First-principles data

When a Zr interstitial defect (Zr_i) in diamond cubic Si (#227) (charge 0, spin 1, about C3v symmetry, nucleus: Si with 4 Si at 2.31 to 2.47 Å and 1 Zr at 2.53 Å, 2.53 Å from the atom with the most spin, mean of 3 alike) is calculated with DD-PBE0 on HSE06 geometries (remark: the ground state is unsure; not fully relaxed; the isotropic part lacks core polarization), the isotropic HFCC of ²⁹Si is -10.3 MHz and the ²⁹Si anisotropic hyperfine parameter b (with A∥ = a + 2b) is -0.73 MHz.
When the complex formed by a missing Si atom and a H interstitial defect (v_Si–H_i) in beta-SiC (3C polytype, charge -1, spin 1, about C3v symmetry, nucleus: Si with 4 C at 1.83 to 1.91 Å, 1.83 Å from the atom with the most spin, mean of 3 alike) is calculated with r2SCAN on HSE06 geometries (remark: the isotropic part lacks core polarization), the isotropic HFCC of ²⁹Si is 12.5 MHz and the ²⁹Si anisotropic hyperfine parameter b (with A∥ = a + 2b) is 0.08 MHz.